DFT results

PBEsol predicts that monoclinic cobalt metavanadate (CoV2O6) in C2/m has an average Co-site bond length (4 nearest neighbors) of 1.990 Å.